Simulation summary

formula, space group, method, remark, net spin moment [μ_B/atom]
gallium antimonide, P4/nmm, r2SCAN+rVV10, -, 0.00
Cd₅OS₄, I4̄, HSE06, -, 0.00
KMgAs, P4/nmm, r2SCAN+rVV10, -, 0.00
tetragonal strontium titanate, -, r2SCAN, -, 0.00
TlO(CH4N2)(CH4PO3N2)(CH5PO3N2)2(OH)2, P1, r2SCAN+rVV10, the magnetic order is undecided, 0.04
Ni₃Ta₂Ge, P6₃/mmc, r2SCAN, -, 0.50
Nb₄TaC₄, Cm, r2SCAN, -, 0.00
Pd₂Se, Pnma, r2SCAN, -, 0.00
Y₄NaSe₅, Immm, r2SCAN, -, 0.00
Al₈In₃YSb₁₂, P1, HSEsol, -, 0.00
Hg₈CoAs₇P₈, P1, r2SCAN+rVV10, -, 0.00
Ga₄La₃Ba₅O₁₆, P1, r2SCAN+rVV10, the magnetic order is undecided, 0.03
BiScSr, I4/mmm, r2SCAN+rVV10, the magnetic order is undecided, 0.28
Ca₇TeBr₁₂, R3̄, r2SCAN+rVV10, -, 0.00
Mg4ZnSe5, Cmc21, r2SCAN+rVV10, -, 0.00
MgIn14SnO24, P-1, r2SCAN, -, 0.00
CdBi₄Te₇, P3̄m1, HSE06+D3, -, 0.00
Cu₂V, Cmme, r2SCAN, -, 0.00
CrV₇, I4/mmm, r2SCAN, the magnetic order is undecided, 0.00
Zn₂La₄O, I4/mmm, r2SCAN+rVV10, -, 0.00
GaInMgTe₄, I4̄, HSE06, -, 0.00
MnIrO4, I41md, r2SCAN, -, 0.00
Hf₄C₂O, C2/m, r2SCAN, -, 0.00
MgTi4N5, R-3m, r2SCAN, -, 0.00
Zr4Cu2In5, P2/m, r2SCAN, -, 0.00
V₅Ge₃C, P6₃/mcm, r2SCAN, -, 0.00
Ag₅Se₃, C2/m, r2SCAN, -, 0.00
Sc₄Se₂S₃, C2/m, r2SCAN, -, 0.00
Ga₁₁Si₃₆C₃₆BiN₁₂, Cm, r2SCAN, -, 0.00
NbMo2Re, F-43m, r2SCAN, -, 0.00
Ca3TlN, Pm-3m, r2SCAN, -, 0.00
Co₂Mg₃Gd₄, P2/m, r2SCAN, -, 3.23